We ran r²SCAN+D3(BJ) on Ta2WSnS8 in Cm (at 2 GPa) and found that its cell parameter a is 24.37 Å, its b is 3.339 Å, its c-axis length is 5.803 Å, its crystallographic density D_x is 6.665 g/cc, its mean nearest-neighbour (NN) spacing is 2.448 Å and its minimum first-shell coordination distance d_min of Ta is 2.437 Å.

When rhombohedral intermetallic AgCu2Al4 in R-3m (at 2 GPa) is calculated with PBEsol, the density of states N(E) averaged over approximately E_F ± 0.2 eV is 0.285 states/eV per atom.

When orthorhombic intermetallic Ta6V2Pd in Immm is calculated with r²SCAN, the largest Ta–ligand distance in the first coordination shell is 3.294 Å.

When tetragonal intermetallic Pu2Pt2Sn in P4/mbm is calculated with r²SCAN-L, the density of states N(E) averaged over approximately E_F ± 0.2 eV is 1.474 states/eV per atom, the spin polarisation in the vicinity of the Fermi level is 71.69 % and the maximum local spin moment is 4.942 μB.